Calculated properties

formula; symmetry; case; functional; theoretical smallest direct gap [eV]
Bi2S2Se; R-3m, rhombohedral; -; optB88-vdW; 0.532
PbMgSe2; Amm2, orthorhombic; lattice parameters set to PbCdSe2 values; hybrid DFT (HSE06); 1.516